Q: What does RPBE at r2SCAN's lattice give for N on O's site next to Si on Al's site in rhombohedral LaAlO3 in R-3c (charge 0, C1 symmetry)?
A: The N-Si bond distance at the defect site is 1.787 Å.